Task: estimate the Tersoff (force field) result for 4H-germanium (input structure in space group P63/mmc).
Answer: energy difference ΔE relative to the diamond-type (A4) structure 0.000 meV per atom

Task: estimate the RPA@r2SCAN result for graphite (carbon) (P6<sub>3</sub>/mmc) (input structure in space group P63/mmc).
Answer: energy difference ΔE relative to the diamond-type (A4) structure 14.22 meV per atom